Computed values

PBEsol predicts that Co4ZrMg (F-43m) has a lowest optical phonon at the zone centre (negative if imaginary) of 158.4 cm⁻¹.

HSE06+D3 gives 2H-SnS2 (P-3m1) (-0.8% biaxial strain in the (10-10) plane) a lowest optical phonon at the zone centre (negative if imaginary) of 206.6 cm⁻¹.

vdW-DF3-opt1 predicts that Pt2Hf2Se7Te (P3m1) has a lowest optical phonon at the zone centre (negative if imaginary) of 18.06 cm⁻¹.

PBEsol gives LiKSe (P4/nmm) (at 4.5 GPa) a lowest optical phonon at the zone centre (negative if imaginary) of 97.90 cm⁻¹, a mean lattice thermal conductivity at 300 K of 7.357 W/(m K), a lattice thermal conductivity across the c axis at 300 K of 8.760 W/(m K), a lattice thermal conductivity along the c axis at 300 K of 4.551 W/(m K) and a mean lattice thermal conductivity at 300 K with a single isotope of each element of 8.047 W/(m K).

PET-OMat-S (machine-learned potential) gives CoCa3C4 (C2/m) (-0.5% biaxial strain in the (100) plane) (remark: doubtful: it relaxed to a cell whose proportions differ from the given one's by over 8%) a lowest optical phonon at the zone centre (negative if imaginary) of 100.4 cm⁻¹.

rVV10 gives PtTe (R-3m) (-1.6% biaxial strain in the (0001) plane) a lowest optical phonon at the zone centre (negative if imaginary) of 81.85 cm⁻¹.

HSE06 predicts that VNiSb (F-43m) (at 2.5 GPa) (remark: doubtful: the result may have an error that comes from the set-up or the analysis) has a lowest optical phonon at the zone centre (negative if imaginary) of -370.6 cm⁻¹.

PBEsol gives PtF3 (R-3c) a lowest optical phonon at the zone centre (negative if imaginary) of 101.0 cm⁻¹.

PBEsol predicts that TiMoGeC3 (P3m1) has a lowest optical phonon at the zone centre (negative if imaginary) of 60.69 cm⁻¹.

PBEsol predicts that TaBiO4 (Cmc21) has a lowest optical phonon at the zone centre (negative if imaginary) of 24.85 cm⁻¹, a mean electronic relative permittivity of 6.108 and a long-wavelength refractive index (mean over directions) of 2.471.

MACE-MPA-0 (machine-learned potential) predicts that ZnAg2GeTe4 (I-4) has a lowest optical phonon at the zone centre (negative if imaginary) of 31.18 cm⁻¹.

PBEsol predicts that Ir3Ca2As (R-3m) has a lowest optical phonon at the zone centre (negative if imaginary) of 35.57 cm⁻¹.

MACE-MPA-0 (machine-learned potential) gives Ru2SrS4O2 (C2) (remark: doubtful: it relaxed to a cell whose proportions differ from the given one's by over 8%) a lowest optical phonon at the zone centre (negative if imaginary) of -33.70 cm⁻¹.

rVV10 gives NbS2Br2 (P-1) a lowest optical phonon at the zone centre (negative if imaginary) of 67.93 cm⁻¹.

PBEsol gives Cu3SbS4 (P-43m) (+1.2% uniaxial strain along [111]) a lowest optical phonon at the zone centre (negative if imaginary) of 72.68 cm⁻¹.

PBEsol gives TlZnCsCl4 (I4mm) a lowest optical phonon at the zone centre (negative if imaginary) of 16.48 cm⁻¹, a mean electronic relative permittivity of 3.540, a long-wavelength refractive index (mean over directions) of 1.881 and a birefringence (extraordinary less ordinary index) of -0.072.